Simulation summary

[RPBE ΔSCF on r²SCAN+rVV10 geometries] clean W(110) surface, surface W atom (bonded to 10 W, and to C of the adsorbate; level with the adsorbate-free surface's top heavy atom; one of 2 alike) beside reacted GaMe3 (split into CH3Ga (on W) and 2 × CH3 (on W)), adsorbed at an areal density of 0.88/nm² (remark: its lab check passed, but had no case like this; other products may be lower): Fermi-referenced W 4f7/2 XPS binding energy calibrated to a single measured peak = 31.21 eV, W 4f7/2 chemical shift referenced to the substrate's own W 4f7/2 line = -0.18 eV